Simulation summary

DFT-r2SCAN predicts that sodium at the carbon position (Na_C) in 3C-silicon carbide has a unpaired electrons (charge +3) of 0.0, a unpaired electrons (charge +2) of 1, a unpaired electrons (charge +1) of 0.0, a unpaired electrons (charge 0) of 1, a local moment on the Na atom (charge +2, in its PAW sphere) of 0.00 μB and a local moment on the Na atom (charge 0, in its PAW sphere) of 0.01 μB.